Computed values

- Na3CaFe2(PO4)3 (space group R-3c): r²SCAN+U minimum optical vibrational frequency -344 cm^-1
- monoclinic Cs1 I5 Sn2 (space group C2/m): r²SCAN+rVV10 minimum optical vibrational frequency 21 cm^-1, maximum phonon frequency ω_max at Γ (with NAC) 151 cm^-1, ν(Cs) for oscillation in unison with its own images 29 cm^-1
- BaPr5P4 (space group R-3m): r²SCAN+rVV10 minimum optical vibrational frequency -18 cm^-1, frequency of the highest optical mode at q = 0 neglecting LO–TO splitting 293 cm^-1
- Sr4Al7Ge16 (space group P-43n): r2SCAN minimum optical vibrational frequency 27 cm^-1, frequency of the highest optical mode at q = 0 neglecting LO–TO splitting 360 cm^-1, ν(Sr) for oscillation in unison with its own images 58 cm^-1
- monoclinic Hf1 O4 Se1 (space group C2/c): r²SCAN+D4 minimum optical vibrational frequency 47 cm^-1, maximum phonon frequency ω_max at Γ (with NAC) 959 cm^-1, total hyperbolic bandwidth 669 cm^-1, lowest polar phonon frequency 90 cm^-1
- tetragonal Al1 In1 Mn1 S4 (space group I-4): r2SCAN minimum optical vibrational frequency 92 cm^-1
- monoclinic Cu1 Mo2 O7 (space group P2/c): r²SCAN+U minimum optical vibrational frequency 31 cm^-1
- monoclinic Ag2 S3 Sn1 Te1 Zn1 (space group Cm): r²SCAN+rVV10 minimum optical vibrational frequency 38 cm^-1, maximum phonon frequency ω_max at Γ (with NAC) 352 cm^-1